{"formula": "Y2ScSi2", "sg": "P4/mbm", "xc": "r²SCAN+rVV10", "E_form [eV per atom]": -0.85}